Computed values

| Formula | Space group | System | Functional | Remark | Isotropic ¹⁷⁷Hf hyperfine coupling a [MHz] | Axial ¹⁷⁷Hf hyperfine coupling b (A∥ = a + 2b) [MHz] |
|---|---|---|---|---|---|---|
| monoclinic HfO2 | P21/c | Al on Hf's site next to Si on Hf's site, charge 0, spin 1/2, about C1 symmetry, nucleus: Hf with 7 O at 2.03 to 2.32 Å, 2.14 Å from the atom with the most spin | HSE06 | a lower, rearranged state exists; the isotropic part lacks core polarization | -13.7 | -0.35 |